Simulation summary

We ran PET-MAD-S 1.6 (machine-learned potential) on BaGa2Ge2(010) (Cmcm) (10.7 Å thick film) and found that its surface energy is 0.77 J/m².
We ran hybrid DFT (HSE06) on FeCoNi3(001) (Cmcm) (6.9 Å thick film) (remark: doubtful: it includes the strain energy of another functional's geometry) and found that its surface energy is 2.02 J/m².
When ScInGa2N4(010) (C2/m) (7.8 Å thick film) is calculated with DFT-LDA (remark: doubtful: it includes the strain energy of another functional's geometry), the surface energy is 2.16 J/m².
We ran DFT (r2SCAN) on FePt4Zn(110) (P4/mmm) (5.8 Å thick film) (remark: doubtful: it includes the strain energy of another functional's geometry) and found that its surface energy is 2.07 J/m².
When NbNiAl2(100) (I-4m2) (3.8 Å thick film) is calculated with MS1 (remark: doubtful: it includes the strain energy of another functional's geometry), the surface energy is 1.83 J/m².
When CoNi2Cu2(10-10) (P-3m1) (8.6 Å thick film) is calculated with PET-OMat-S (machine-learned potential), the surface energy is 2.16 J/m².
We ran optPBE-vdW on Sc3RuPt2(110) (P4/mmm) (7.0 Å thick film) (remark: doubtful: it includes the strain energy of another functional's geometry) and found that its surface energy is 1.66 J/m².
We ran PET-OMAD-S (machine-learned potential) on AgCu3Al2(11-20) (P3m1) (4.1 Å thick film) and found that its surface energy is 1.47 J/m².